Computed values

formula; symmetry; method; bulk modulus B [GPa]
CrNi2In; Pm-3m, No. 221; MACE-MPA-0 (machine-learned potential); 131